According to PW91, antifluorite Na2Se [Fm-3m] has a Hill shear modulus of 15.32 GPa, a Hill Young's modulus EH of 37.88 GPa, an elastic stiffness c11 of 44.64 GPa, an elastic stiffness c12 of 13.54 GPa and an elastic stiffness c44 of 15.17 GPa.
According to MACE-MPA-0 (machine-learned potential), W2ZnMgO8 [P2] (pressurized to 8 GPa) has an average volume per atom of 11.0 Å3/atom.